First-principles data

According to DD-PBE0 on HSE06 geometries, the Zr_i defect in monoclinic zirconium(IV) oxide (charge -1, spin 1/2, about C1 symmetry, nucleus: Zr with 7 O at 2.04 to 2.29 Å, 3.37 Å from the atom with the most spin) (remark: hardly checked against measurements for such a metal; much of the isotropic part may be the PAW potential's error; the isotropic part is numerically unsure by about 3 MHz; the orbital term is left out, and may be large; the isotropic part lacks core polarization) has a ⁹¹Zr isotropic hyperfine coupling constant of -10.7 MHz. At the PBEsol on HSE06 geometries level, the N_i defect in ordered Hf0.5Zr0.5O2 in Pc (polar orthorhombic phase, Hf and Zr in alternate (001) planes, charge -2, spin 1/2, about C1 symmetry, nucleus: Zr with 1 N at 2.11 Å and 7 O at 2.14 to 2.61 Å, 2.11 Å from the atom with the most spin) (remark: this charge is never the stable one; the isotropic part is numerically unsure by about 3 MHz; the isotropic part lacks core polarization) shows a ⁹¹Zr isotropic hyperfine coupling constant of 12.0 MHz.